Simulation summary

With DFT (r2SCAN), we obtain for tetragonal Mn$_{4}$Co$_{5}$Zn [P4/mmm] (remark: metallic, and in good metals electrons carry most of the heat) a bulk over shear modulus of 1.79, a longitudinal sound speed of 6.26 km/s, a transverse sound speed of 3.54 km/s, a mean sound speed of 3.94 km/s, a Debye temperature of 519 K and a minimum lattice thermal conductivity of 1.5 W/(m K).